orthorhombic TiIrSi in Pnma | r²SCAN | formation energy: -1.1 eV/atom
hexagonal CrB₅ in P6̄m2 | r²SCAN | formation energy: -0.1 eV/atom